polar Pca2₁ ZrO₂ containing Sc on 6.25% of cation sites together with compensating O-site vacancies on 1.56% of O sites, (111) film, biaxial strain ε = -1%, one quasi-random cation arrangement in a Zr₃₀Sc₂O₆₃ cell; r2SCAN+rVV10; effective coordination number of Sc 6.3; mean bond length at Sc sites 2.133 angstrom; effective coordination number of Zr 6.7; mean bond length at Zr sites 2.137 angstrom; effective coordination number of O 3.4; mean bond length at O sites 2.135 angstrom
Hf₀.₅Zr₀.₅O₂ with the monoclinic P21/c structure, Sc acceptors on 6.25% of the cation sublattice, O-site vacancies (1.56%) providing charge compensation, Hf₁₅Zr₁₅Sc₂O₆₃ SQS supercell, one configuration, matched to the polar phase's (001) plane at +2% biaxial strain, own lowest-energy orientation; r2SCAN+rVV10; effective coordination number of Sc 6.2; mean bond length at Sc sites 2.128 angstrom; effective coordination number of Hf 6.6; mean bond length at Hf sites 2.123 angstrom; effective coordination number of Zr 6.6; mean bond length at Zr sites 2.136 angstrom
HfO₂ with the monoclinic P21/c structure, Sc acceptors on 6.25% of the cation sublattice, O-site vacancies (1.56%) providing charge compensation, Hf₃₀Sc₂O₆₃ SQS supercell, one configuration, matched to the polar phase's (001) plane at -1% biaxial strain, own lowest-energy orientation; r2SCAN+rVV10; effective coordination number of Sc 6.1; mean bond length at Sc sites 2.114 angstrom; effective coordination number of Hf 6.6; mean bond length at Hf sites 2.113 angstrom; effective coordination number of O 3.4; mean bond length at O sites 2.113 angstrom